r²SCAN on HSE06 geometries predicts that Ag in an interstitial position in wurtzite gallium(III) nitride (charge +2, spin 1/2, about Cs symmetry, nucleus: Ga with 4 N at 1.90 to 1.95 Å, 1.9 Å from the atom with the most spin) (remark: the isotropic part lacks core polarization; in a test radical the isotropic part was over 25% off the all-electron value) has an isotropic ⁶⁹Ga hyperfine coupling a of -79.6 MHz and an axial ⁶⁹Ga hyperfine coupling b (A∥ = a + 2b) of -1.29 MHz.